According to r²SCAN, TiRuAs [#189] has a density of electronic states g(E) within roughly 0.2 eV on either side of the Fermi level of 0.728 states/eV per atom.
According to DFT-LDA, LaCo3Pd2 [#65] has a density of electronic states g(E) within roughly 0.2 eV on either side of the Fermi level of 1.173 states/eV per atom, a spin polarization P close to the Fermi level of -67.41 % and a maximum spin magnetic moment on a single atom of 1.527 μB.
According to r²SCAN, VRhSb [#216] (at 5 GPa) has a density of electronic states g(E) within roughly 0.2 eV on either side of the Fermi level of 0.681 states/eV per atom, an average electron speed at the Fermi level of 2.003 10⁵ m/s, a spin polarization P close to the Fermi level of 99.91 % and a maximum spin magnetic moment on a single atom of 1.232 μB.
According to GGA-PBEsol, Sc3AlC [Cmmm] (on the lattice of Sc3AlO) has a density of electronic states g(E) within roughly 0.2 eV on either side of the Fermi level of 0.632 states/eV per atom.
At the OFR2 level, MoTeS4 [#10] shows a density of electronic states g(E) within roughly 0.2 eV on either side of the Fermi level of 0.234 states/eV per atom, a spin polarization P close to the Fermi level of 99.02 % and a maximum spin magnetic moment on a single atom of 1.810 μB.
At the rVV10 level, WVN [#10] shows a density of electronic states g(E) within roughly 0.2 eV on either side of the Fermi level of 0.526 states/eV per atom.
According to DFT-LDA, Ti2Se3 [R-3c] has a density of electronic states g(E) within roughly 0.2 eV on either side of the Fermi level of 0.784 states/eV per atom.
At the GGA-PBEsol level, YZnNiSn2 [#119] shows a density of electronic states g(E) within roughly 0.2 eV on either side of the Fermi level of 0.237 states/eV per atom.
In experiments on Cu (Fm-3m), the plasma energy is 9.04 eV (unscreened Drude value), the plasma energy is 8.9 eV and the plasma energy is 8.4 eV (300 K, infrared Drude fit). According to r²SCAN+rVV10, 9R Cu has a density of electronic states g(E) within roughly 0.2 eV on either side of the Fermi level of 0.292 states/eV per atom, an average electron speed at the Fermi level of 10.56 10⁵ m/s, a direction-averaged Drude plasma frequency of 8.927 eV, an intraband plasma energy for polarisation parallel to the basal plane of 8.906 eV, a Drude plasma energy ħω_p along the c axis of 8.967 eV and a product of resistivity and electron mean free path, averaged over directions of 6.788 10⁻¹⁶ Ω m².
According to N12, Nb2W3Ta4 [#164] has a density of electronic states g(E) within roughly 0.2 eV on either side of the Fermi level of 0.932 states/eV per atom.
At the GGA-PBEsol level, Ti2FeB6 [R-3m] shows a density of electronic states g(E) within roughly 0.2 eV on either side of the Fermi level of 0.489 states/eV per atom, a spin polarization P close to the Fermi level of 12.82 %, a Hill shear modulus of 201.0 GPa, a modulus of elasticity (Hill average) of 476.3 GPa, a stiffness matrix element C11 of 596.5 GPa and a stiffness matrix element C12 of 118.9 GPa.
According to HSE, Fe2Pd [#227] has a density of electronic states g(E) within roughly 0.2 eV on either side of the Fermi level of 0.373 states/eV per atom, a spin polarization P close to the Fermi level of -44.67 % and a maximum spin magnetic moment on a single atom of 3.139 μB.
At the DFT-LDA level, L12 NbRu3 (+2% uniaxial strain along [001], other dimensions held) shows a density of electronic states g(E) within roughly 0.2 eV on either side of the Fermi level of 1.080 states/eV per atom, an average electron speed at the Fermi level of 4.924 10⁵ m/s, a strain energy of 7.439 meV atom⁻¹ and a uniaxial stress (+ tensile, − compressive) of 8.336 GPa.
According to BEEF-vdW, Pb3Se4 [#12] has a density of electronic states g(E) within roughly 0.2 eV on either side of the Fermi level of 0.557 states/eV per atom.
According to GFN1-xTB (tight binding), TiSe3 [#63] has a density of electronic states g(E) within roughly 0.2 eV on either side of the Fermi level of 0.244 states/eV per atom.
According to BEEF-vdW, NiAu4Ag [P4/mmm] (+1.5% shear strain between [100] and [001]) has a density of electronic states g(E) within roughly 0.2 eV on either side of the Fermi level of 0.480 states/eV per atom, a strain energy of 0.556 meV atom⁻¹ and a σ_shear of 0.688 GPa.
According to r²SCAN+SOC, ordered Zr0.5Ti0.5CoCuIn [#115] has a density of electronic states g(E) within roughly 0.2 eV on either side of the Fermi level of 0.879 states/eV per atom.
At the HSE level, YCo2B2 [#139] shows a density of electronic states g(E) within roughly 0.2 eV on either side of the Fermi level of 0.239 states/eV per atom.
At the r²SCAN+D3(BJ) level, Sc3WO [Pm-3m] shows a density of electronic states g(E) within roughly 0.2 eV on either side of the Fermi level of 0.503 states/eV per atom.
According to GGA-PBEsol, ZrHfRu [I4mm] has a density of electronic states g(E) within roughly 0.2 eV on either side of the Fermi level of 0.959 states/eV per atom, an average electron speed at the Fermi level of 3.244 10⁵ m/s, a Hill shear modulus of 70.90 GPa, a modulus of elasticity (Hill average) of 184.6 GPa, a stiffness matrix element C11 of 281.3 GPa and a stiffness matrix element C12 of 101.4 GPa.
At the LAK level, Ta2WNi [P4/mmm] shows a density of electronic states g(E) within roughly 0.2 eV on either side of the Fermi level of 0.865 states/eV per atom and an average electron speed at the Fermi level of 3.262 10⁵ m/s.
According to DFT-LDA, NbRuCu4 [#216] has a density of electronic states g(E) within roughly 0.2 eV on either side of the Fermi level of 0.572 states/eV per atom.
According to HSE, WTa2V3C3 [P3m1] has a density of electronic states g(E) within roughly 0.2 eV on either side of the Fermi level of 0.334 states/eV per atom.
According to DFT-LDA, VRh3 [Pm-3m] (-2.4% uniaxial strain along [001]) has a density of electronic states g(E) within roughly 0.2 eV on either side of the Fermi level of 0.587 states/eV per atom, an average electron speed at the Fermi level of 4.957 10⁵ m/s, a strain energy of 8.075 meV atom⁻¹ and a uniaxial stress (+ tensile, − compressive) of -8.371 GPa.